Zr4Cu2Au2AlGa3 (Cmm2) by GGA-PBEsol → K0 125 GPa
BGe5N8 (Cc), pair arrangement: intermediate by GGA-PBEsol (remark: doubtful: the moment doesn't fit the electron count, so bands are partly filled on this k-mesh) → total magnetic moment per cell 0.500 μB, max. atomic spin moment ms 0.138 μB
KRhF6 (R-3m), (11-20) surface, 7.5 Å film by HSE → calculated Eg 1.97 eV
β2-Na2ThF6(10-10) surface, 5.2 Å thick film by GGA-PBEsol → VBM depth below vacuum 7.57 eV
LaPd2GeSb (P4/nmm), (110) surface, 4.5 Å film by GGA-PBEsol → surface energy σ 1.10 J/m^2
Ni2Cu4SnSb7 (Pm) by SOGGA11 (remark: doubtful: it includes the strain energy of another functional's geometry) → alloy formation enthalpy from the R-3m parent compounds NiCu2Sn4 and NiCu2Sb4 47.29 meV atom⁻¹
SrLa2SnO6 (R3) by HSE → calculated Eg 5.31 eV
Zr3NbC2N2(11-20) surface (R-3m), 4.8 Å thick film by vdW-DF → near-Fermi-level density of states (DOS, window half-width ≈ 0.2 eV) 0.507 states/eV per atom
SrY2Ag2Al7 (R-3m), Ga substituting for Al (7-fold site), 1/28 substitution by r²SCAN → energy of substitution -0.09 eV
Ba5Bi2P (P-1), C substituting for P, 1/4 substitution by PET-OMAD-S (machine-learned potential) → energy of substitution 4.14 eV
MoTaNbAlC3 (Pm) by BEEF-vdW (remark: doubtful: it includes the strain energy of another functional's geometry) → alloy formation enthalpy from the R3m parent compounds MoNb2AlC3 and MoTa2AlC3 -0.887 meV atom⁻¹
NiCo2Pd (P3m1) by TM → total magnetic moment per atom 1.12 μB per atom